First-principles data

With r2SCAN+rVV10, we obtain for antipolar orthorhombic (Pbca) ZrO2 with Ge on 6.25% of the cation sites (clamped to the polar phase's (001) plane at 0% biaxial strain, in its own lowest orientation, one quasi-random Zr30Ge2O64 cell) an average Bader charge per Ge atom of 2.49 e, an average Bader charge per Zr atom of 2.69 e and an average Bader charge per O atom of -1.34 e.

With HSE06 on r2SCAN geometries, we obtain for an O atom (bonded to 2 In, 1 Ga and 1 Zn; 3.86 Å from the defect) at interstitial H (charge -1; as a hydroxyl; nearest metals Zn at 2.5 Å, Ga at 2.7 Å, In at 2.9 Å, Ga at 3.3 Å and Ga at 3.6 Å) in low-density a-InGaZnO4 (ρ = 5.24 g/cm³) (remark: such values missed their lab check; a learned potential made the glass; metals trap two of the electrons, and in HSE06 such forms are almost never as stable as charge +1; includes a lasting rearrangement of the glass) an electric quadrupole coupling constant C_Q of the O-17 nucleus of -3.31 MHz.

Calculations on the gas-phase DI channel e⁻ + MoSCl4 → 2e⁻ + MoSCl3⁺ + Cl with ωB97M-V//ωB97X-D3(BJ) (remark: not checked against measurements) yield a thermochemical threshold at 0 K of 10.35 eV.

With r2SCAN meta-GGA, we obtain for S at the Σ3 symmetric tilt boundary with (111) boundary plane and [1-10] tilt axis in fcc Rh (substituting for Rh on the boundary plane, one solute atom per 0.75 nm²) (remark: this method missed its lab check) an impurity segregation energy with respect to the substitutional position in bulk Rh (negative = attractive) of -0.08 eV.